Formula; Space group; System; Functional; Result
TiNbMoGe; P4mm; -; r2SCAN; "resistivity times mean free path, ρλ (in the basal plane) 10.74 10⁻¹⁶ Ω m²; resistivity times mean free path, ρλ (along c) 15.92 10⁻¹⁶ Ω m²"
AuAg; P4/nmm; -; PBEsol; "resistivity times mean free path, ρλ (in the basal plane) 8.512 10⁻¹⁶ Ω m²; resistivity times mean free path, ρλ (along c) 9.674 10⁻¹⁶ Ω m²"
rock-salt HfN; Fm-3m; -1% biaxial strain in the (111) plane; r²SCAN+D3(BJ)-ATM+SOC; "resistivity times mean free path, ρλ (in the basal plane) 6.873 10⁻¹⁶ Ω m²; resistivity times mean free path, ρλ (along c) 6.755 10⁻¹⁶ Ω m²; energy relative to the unstrained cell 3.534 meV/atom; mean in-plane stress, positive in tension -4.961 GPa"
WRu2Pt; P4/mmm; -; r2SCAN; "resistivity times mean free path, ρλ (in the basal plane) 10.23 10⁻¹⁶ Ω m²; resistivity times mean free path, ρλ (along c) 12.57 10⁻¹⁶ Ω m²"
AgPt2Ga; I4/mmm; in the MgPt2Ga lattice; WC; "resistivity times mean free path, ρλ (in the basal plane) 13.28 10⁻¹⁶ Ω m²; resistivity times mean free path, ρλ (along c) 7.889 10⁻¹⁶ Ω m²"
MgWPt2; P4/mmm; -; PBEsol; "resistivity times mean free path, ρλ (in the basal plane) 9.039 10⁻¹⁶ Ω m²; resistivity times mean free path, ρλ (along c) 11.58 10⁻¹⁶ Ω m²; Poisson's ratio (Hill average) 0.266; longitudinal speed of sound in a polycrystal 4.571 km/s; transverse speed of sound in a polycrystal 2.583 km/s; elastic Debye temperature 344.6 K"
InGeTe2; R-3m; -; r2SCAN; "resistivity times mean free path, ρλ (in the basal plane) 17.44 10⁻¹⁶ Ω m²; resistivity times mean free path, ρλ (along c) 15.56 10⁻¹⁶ Ω m²"
TaSi; P-6m2; -; r²SCAN+D3(BJ)-ATM; "resistivity times mean free path, ρλ (in the basal plane) 10.42 10⁻¹⁶ Ω m²; resistivity times mean free path, ρλ (along c) 12.93 10⁻¹⁶ Ω m²"